DFT results

Compound & Space group & Theory & one-shot GW band gap [eV] \\
\hline
CdMgPb$_{2}$Te$_{2}$O$_{12}$ & P$\bar{3}$, no. 147 & G0W0@r2SCAN & 2.93 \\